Simulation summary

crystal & space group & functional & magnetic moment per atom [μB/atom] \\
\hline
delafossite CuGaO$_2$ & - & r2SCAN & 0.00 \\
MgPd$_2$Sn & No. 225 & r2SCAN & 0.00 \\